Simulation summary

HSEsol run on Ti3GaC (R-3m), Pb incorporated on the Ga sublattice, 1 out of 7 finished: density of states N(E) averaged over approximately E_F ± 0.4 eV = 0.438 states/eV per atom
r2SCAN+SOC run on Mg3WRh4 (I4/mmm), neutral W antisite on the Rh site, simulation box of 32 atoms finished: density of states N(E) averaged over approximately E_F ± 0.4 eV = 0.387 states/eV per atom
r²SCAN run on (101)-oriented Nb5W4Mo surface (P4/mmm), film 9.4 angstroms in thickness finished: density of states N(E) averaged over approximately E_F ± 0.2 eV = 0.847 states/eV per atom
r²SCAN run on Sc4PtCu2Al (R-3m) finished: density of states N(E) averaged over approximately E_F ± 0.4 eV = 0.609 states/eV per atom
GGA-PBEsol run on Ca2Ag4Sn3Ge (Amm2) finished: calculated band gap = 0.0 eV
GGA-PBEsol run on AcLaS4, (010) thin film, about 8 Å thick, orientation given in the ordered crystal's axes, with yttrium in place of the outermost actinium finished: electron affinity (EA) = 3.4 eV
DFT-LDA run on MnFeSi2 (Fm-3m), Sb incorporated on the Si sublattice, 1 out of 16 finished: density of states N(E) averaged over approximately E_F ± 0.4 eV = 0.746 states/eV per atom
HSE run on Ta2TiSi2C5 (P3m1), B substituting for C (next to 4 Si), 1 in 15 finished: density of states N(E) averaged over approximately E_F ± 0.4 eV = 0.185 states/eV per atom
optB86b-vdW run on HfTaSe2Te2 (Cm), nanosheet, 2 ML finished: calculated band gap = 0.0 eV
GGA-PBEsol run on Mg6Pt8ZnCd (Cmmm) finished: volume = 15 Å3/atom
r2SCAN+D3(BJ) run on TiSn3NbS10 (P3m1), neutral missing Sn atom (site 1 of 3), relative to the pure elements, supercell of 45 atoms finished: defect formation enthalpy ΔH_f = 6.6 eV
GGA-PBEsol run on MnRhTe, (110) thin film, about 11 Å thick, orientation given in the ordered crystal's axes, with cadmium in place of the outermost manganese finished: E_vac − E_F = 4.4 eV
r²SCAN run on Nb2Mn3Ir (P63/mmc), neutral Mn vacancy, 36-atom cell, from the pure elements (remark: doubtful: the cells may be in different spin or electronic states, so their differences needn't come from the stated change) finished: defect formation enthalpy ΔH_f = -0.9 eV
r²SCAN run on Ca2AlO4 (I4/mmm), Zn substituting for Al, 1 in 5 finished: substitution energy = 6.6 eV
HSE12 run on (100)-oriented YRh2Zn2 surface (P4/mbm), film 14.4 angstroms in thickness finished: E_vac − E_F = 4.2 eV
MS0 run on K6InTe4Cl (P63mc), I incorporated on the Te sublattice (4-fold site), 1 out of 8 (remark: doubtful: it includes the strain energy of another functional's geometry) finished: substitution energy = 0.3 eV
HSE run on GaAlAsSb (Pmm2), (100) surface, 14.6 Å film finished: calculated direct band gap = 1.238 eV
HISS run on BaPdO3 (P63mc), (10-10) surface, 19.6 Å film finished: electron affinity (EA) = 1.6 eV
r²SCAN run on YSc2Pd4Zn (R-3m) finished: cell length a = 4.596 Å, c-axis length = 23.62 Å, D_calc = 7.726 g/cc, average nearest-neighbor distance ⟨d_NN⟩ = 2.686 Å, minimum atomic pair distance r_min = 2.581 Å
SCAN run on MgCdO2 (I-42d), neutral Mg vacancy, 32-atom cell finished: total magnetization of the cell = 2 μB, largest local magnetic moment (spin contribution) = 0.422 μB
r²SCAN run on Mn2Pd6Ag (C2/m), (100) surface, 8.2 Å film (remark: not the ground state) finished: E_vac − E_F = 4.3 eV
DFT-LDA run on D022 VAl3 (I4/mmm), Mn substituting for Al (site 2 of 2), 1 in 27 (remark: doubtful: it includes the strain energy of another functional's geometry) finished: substitution energy = 1.2 eV
r²SCAN run on V5S4 (I4/m), Ag substituting for V (12-fold site), 1 in 15 finished: substitution energy = 3.4 eV
r2SCAN+SOC run on VIr2Zn (P4/mmm), Cu substituting for Zn, 1 in 8 finished: substitution energy = 0.7 eV